With HSE06 hybrid DFT, we obtain for CdZn4SeTe4 (R3m, No. 160) (biaxial ε∥ = -2.4%, (10-10) plane) a lowest optical phonon at the zone centre (negative if imaginary) of 25.19 cm⁻¹.